Simulation summary

With MS2, we obtain for TiMo (space group Cmmm) a density of states within about 0.2 eV of the Fermi energy of 1.111 states/eV per atom and a Fermi-surface average of v<sub>F</sub> of 4.642 10⁵ m/s.
With PBEsol, we obtain for NiAl<sub>3</sub>(010) surface (space group C2/m) (thickness t = 8.3 Å) a density of states within about 0.2 eV of the Fermi energy of 0.412 states/eV per atom.
With r2SCAN, we obtain for Ti<sub>2</sub>Mo<sub>2</sub>CN(100) surface (space group Imm2) (thickness t = 4.2 Å) a density of states within about 0.2 eV of the Fermi energy of 0.614 states/eV per atom.
With WC, we obtain for α-Ti(0001) surface (thickness t = 6.9 Å) a density of states within about 0.2 eV of the Fermi energy of 2.055 states/eV per atom.
With r2SCAN, we obtain for Nb<sub>2</sub>CN(11-20) surface (space group R-3m) (thickness t = 9.5 Å) a density of states within about 0.2 eV of the Fermi energy of 0.440 states/eV per atom.
Calculations on the (10-10) surface of In (space group P63/mmc) (5.8 Å film) with PBE yield a density of states within about 0.2 eV of the Fermi energy of 0.515 states/eV per atom.
With PBEsol, we obtain for W<sub>2</sub>CoB<sub>2</sub>(100) surface (space group Immm) (thickness t = 7.9 Å) a density of states within about 0.2 eV of the Fermi energy of 0.629 states/eV per atom.
With PBE, we obtain for MgAl (space group R-3m) a density of states within about 0.2 eV of the Fermi energy of 0.415 states/eV per atom and a Fermi-surface average of v<sub>F</sub> of 11.81 10⁵ m/s.
With PBEsol, we obtain for ThGaSi(100) surface (space group I-4m2) (thickness t = 6.2 Å) a density of states within about 0.2 eV of the Fermi energy of 0.635 states/eV per atom.
With vdW-DF, we obtain for hR3-CaSi<sub>2</sub>(11-20) surface (thickness t = 3.8 Å) a density of states within about 0.2 eV of the Fermi energy of 0.418 states/eV per atom.
With r2SCAN, we obtain for a (11-20) slab of SrAlGe (about 11 Å thick, orientation given in the ordered crystal's axes, with zinc in place of the outermost aluminum) a density of states within about 0.2 eV of the Fermi energy of 0.397 states/eV per atom.
Calculations on a (11-20) slab of NbB<sub>2</sub> (thickness ≈ 9 Å, W substituted for the outermost Nb) with optB86b-vdW yield a density of states within about 0.2 eV of the Fermi energy of 0.406 states/eV per atom.
With PBEsol, we obtain for a (110) film of IrCoAl2 (about 8 Å thick, with Pt for the outermost Al) a density of states within about 0.2 eV of the Fermi energy of 1.215 states/eV per atom, a degree of spin polarisation around E<sub>F</sub> of -37.11 % and a largest on-site spin moment of 1.225 μB.
Calculations on Ni<sub>2</sub>GeSi(110) surface (space group Pmm2) (thickness t = 9.1 Å) with PBEsol yield a density of states within about 0.2 eV of the Fermi energy of 0.286 states/eV per atom.
Calculations on TaNbC<sub>2</sub>(110) surface (space group P4/mmm) (thickness t = 8.9 Å) with PBEsol yield a density of states within about 0.2 eV of the Fermi energy of 0.385 states/eV per atom.
With LDA, we obtain for cubic V<sub>4</sub>GaS<sub>8</sub>(001) surface (thickness t = 9.6 Å) a density of states within about 0.2 eV of the Fermi energy of 0.728 states/eV per atom, a degree of spin polarisation around E<sub>F</sub> of 12.90 % and a largest on-site spin moment of 0.596 μB.
Calculations on the (110) surface of HfTi2 (space group C2/m) (5.7 Å film) with PBE yield a density of states within about 0.2 eV of the Fermi energy of 1.208 states/eV per atom.
Calculations on Fe (space group Fm-3m) with PBEsol (remark: doubtful) yield a density of states within about 0.2 eV of the Fermi energy of 1.626 states/eV per atom and a Fermi-surface average of v<sub>F</sub> of 3.751 10⁵ m/s.
Calculations on LiZrTa(10-10) surface (space group P6<sub>3</sub>/mmc) (thickness t = 12.4 Å) with PBE yield a density of states within about 0.2 eV of the Fermi energy of 1.065 states/eV per atom.
Calculations on the (001) surface of Ni3In2Sb2 (space group C2/m) (5.1 Å film) with r2SCAN yield a density of states within about 0.2 eV of the Fermi energy of 0.483 states/eV per atom.
Calculations on a (0001) slab of Ag (thickness ≈ 12 Å) with PBEsol yield a density of states within about 0.2 eV of the Fermi energy of 0.290 states/eV per atom.
With PBEsol, we obtain for YSc<sub>4</sub>N<sub>5</sub> (space group I4/mmm) a density of states within about 0.2 eV of the Fermi energy of 0.028 states/eV per atom.
Calculations on Ni<sub>3</sub>Al<sub>4</sub>(001) surface (space group C2/m) (thickness t = 9.0 Å) with PBEsol (remark: doubtful) yield a density of states within about 0.2 eV of the Fermi energy of 0.534 states/eV per atom.
With PBE, we obtain for VTaC<sub>2</sub>(11-20) surface (space group R-3m) (thickness t = 7.7 Å) a density of states within about 0.2 eV of the Fermi energy of 0.637 states/eV per atom.
With AM05, we obtain for BaMn<sub>2</sub>As<sub>2</sub>(101) surface (space group I4/mmm) (thickness t = 11.2 Å) (remark: not the ground state) a density of states within about 0.2 eV of the Fermi energy of 0.652 states/eV per atom, a degree of spin polarisation around E<sub>F</sub> of -12.83 % and a largest on-site spin moment of 3.220 μB.
With vdW-DF-cx, we obtain for an isolated sheet of Hf<sub>3</sub>TaS<sub>3</sub>Se<sub>5</sub> (space group Pm) (2 ML) a density of states within about 0.2 eV of the Fermi energy of 0.287 states/eV per atom.
Calculations on LiBi(110) surface (space group P4/mmm) (thickness t = 14.2 Å) with optB86b-vdW yield a density of states within about 0.2 eV of the Fermi energy of 0.430 states/eV per atom.
Calculations on β-Sn(101) surface (thickness t = 17.0 Å) with LDA yield a density of states within about 0.2 eV of the Fermi energy of 0.496 states/eV per atom.
With optB86b-vdW, we obtain for an isolated sheet of α-TiCl<sub>3</sub> (1-layer-thick film) a density of states within about 0.2 eV of the Fermi energy of 0.693 states/eV per atom, a degree of spin polarisation around E<sub>F</sub> of 99.95 % and a largest on-site spin moment of 0.834 μB.
Calculations on TiP-type ZrAs(11-20) surface (thickness t = 7.6 Å) with r2SCAN yield a density of states within about 0.2 eV of the Fermi energy of 0.540 states/eV per atom.
Calculations on the (0001) surface of Mg3Au (space group P63/mmc) (12.7 Å film) with PBEsol (remark: doubtful) yield a density of states within about 0.2 eV of the Fermi energy of 0.316 states/eV per atom.
With LDA (VWN), we obtain for the (001) surface of rock-salt TiN (space group Fm-3m) (8.3 Å film) a density of states within about 0.2 eV of the Fermi energy of 0.514 states/eV per atom.